CaCo₄In₆ in I-42m by DFT (r2SCAN) => length of lattice vector a 6.760 Å, lattice constant c 9.561 Å, calculated density 7.332 g/cc, average distance from each atom to its closest neighbor 2.570 Å, shortest interatomic contact 2.327 Å
PS₂Y₃ in P-3m1 by PET-OMat-S (machine-learned potential) => bulk modulus 88 GPa
Ti10CuSb5 in C2, Zr substituting for Ti (6-fold site), 1 in 20 by hybrid DFT (HSE06) => density of states N(E) averaged over approximately EF ± 0.4 eV 0.543 states/eV per atom
In2PSb in P3m1, neutral Sb vacancy (site 2 of 3), 36-atom cell by vdW-DF3-opt2 => theoretical energy separation between the highest filled and lowest empty states 0.000 eV
As₄Au₂Ba₃Zn₂ in P-3m1, substitutional Mg impurity at the Au site (Mg(Au)), 1/6 substitution by SOGGA (remark: doubtful) => net spin magnetisation per cell 0.334 μB, largest atomic spin magnetic moment 0.007 μB
AsK₂PSi in Ima2 by vdW-DF3-opt1 => enthalpy of formation -0.51 eV atom⁻¹
MnPd₃Pt₂ in C2 by DFT (r2SCAN) (remark: not the ground state) => bulk modulus 195 GPa
BaCu2Al in Pmmn, (010) surface, 6.9 Å film by hybrid DFT (HSE06) (remark: doubtful) => density of states N(E) averaged over approximately EF ± 0.2 eV 0.471 states/eV per atom
Cu₂FePt in I-4m2 by DFT-PBEsol => density of states N(E) averaged over approximately EF ± 0.4 eV 0.707 states/eV per atom, spin polarization near the Fermi level -56.74 %, largest atomic spin magnetic moment 2.948 μB
As₄GeS₃Y₈ in R-3m, substitutional Sb impurity at the As site (Sb(As)) (site 2 of 2), 1/8 substitution by OFR2 (remark: doubtful: it includes the strain energy of another functional's geometry) => substitution energy 1.26 eV
Sc2TiZn6 in P6/mmm, (10-10) surface, 6.4 Å film by DFT (r2SCAN) => magnetic moment 0.40 Bohr magnetons per atom
TeTi(001) surface in Pnma, 10.0 Å thick film by HISS+SOC => theoretical band gap 0.00 eV